Task: estimate the r2SCAN result for Ba₂CuTaTe₅ [P1, #1].
Answer: calculated energy gap 0.00 eV

Task: estimate the r2SCAN result for Ca₂TiSe₄ [C2/m, #12].
Answer: calculated energy gap 0.54 eV

Q: What does HSE06 give for CsTiF₅ [Pnma, #62]?
A: The calculated energy gap is 6.61 eV.

Q: What does HSE06 give for LiSc₂O₃ [Cmmm, #65]?
A: The calculated energy gap is 0.00 eV.

Q: What does r2SCAN give for SrY₂ZnO₅ [P2₁/m, #11]?
A: The calculated energy gap is 3.70 eV.

Q: What does r2SCAN+rVV10 give for ZrOSe [R3̄m, #166] (nonmagnetic calculation)?
A: The calculated energy gap is 1.49 eV.

Q: What does r2SCAN give for Sc3CrC4 [Immm]?
A: The calculated energy gap is 0.00 eV.

Task: estimate the G0W0 with spin-orbit coupling result for guanajuatite (Bi₂Se₃).
Answer: calculated energy gap 1.07 eV
Experiment gives Bi2Se3 (phase not stated) a band gap of 0.3 eV (bulk, approximate).

Q: What does r2SCAN give for Ti₂MnIr [Pm, #6]?
A: The calculated energy gap is 0.00 eV.

Task: estimate the r2SCAN+rVV10 result for Cd₃O₂(TeO₃) [P1̄, #2].
Answer: calculated energy gap 0.63 eV

Q: What does r2SCAN give for Ti₂TcO₆ [P2₁/c, #14]?
A: The calculated energy gap is 1.26 eV.

Task: estimate the HSE06 result for ordered AlGe₀.₇₅Si₀.₂₅Se [P3m1, #156].
Answer: calculated energy gap 0.68 eV